DFT results

DFT (PBEsol) run on LaLuAl2O6 [R32] finished: mean electron effective mass = 1.69 electron masses